Calculated properties

Formula	Case	Functional	Normal kinetic energy of the Co atom at 104.24 fs [eV]	Normal kinetic energy of the Co atom at 131.43 fs [eV]	Normal kinetic energy of the Co atom at 169.38 fs [eV]
adsorbate-free Co(0001)	recoil ejection of Co from the surface, Co recoil of 7.9 eV, one trajectory, polar 25° from the outward normal, azimuth random among open directions, the Co being the highest atom with 9 bonds to surface Co atoms, 0.63 nm² cell, 0 K	r2SCAN molecular dynamics	1.18	0.70	0.40